First-principles data

Within RPBE//rev-vdW-DF2, the reaction WO2Cl2* + SiCl3* → WO2Cl* + SiCl4* on Si-terminated tetragonal WSi2(112) (remark: this method puts whole depositions too far uphill) is found to have a ΔE_r (each adsorbed species calculated separately) of 0.35 eV.
Within RPBE//rev-vdW-DF2, IrH(PF3)2(ads) → IrH(PF3)(ads) + PF3(ads) on mixed-terminated (Al/Ir) IrAl(110) (remark: this method puts whole depositions too far uphill) is found to have a ΔE_r (each adsorbed species calculated separately) of -0.24 eV.